Simulation summary

Q: What does r2SCAN give for GaZrO4 (space group P-1)?
A: The density ρ is 5.25 g/cc, the formation energy with respect to competing phases is 82 meV atom⁻¹ and the cohesive energy (E_coh) is 5.98 eV atom⁻¹.